Simulation summary

crystal & case & method & remark & solution energy relative to rutile TiO$_2$ and monoclinic HfO$_2$ [eV per Ti] & unsigned change in vacuum-level step relative to the undoped film [eV] \\
\hline
free-standing (001) slab of antipolar orthorhombic (Pbca) HfO$_2$ with 6 cation layers & hkl with respect to a = 10.0 Å, b = 5.2 Å, c = 5.0 Å, bare surfaces, 1 Ti on Hf sites per 52 Å² supercell, dopants at the film centre & LDA on r2SCAN+rVV10 geometries & not checked against measurements & 0.350 & 0.19 \\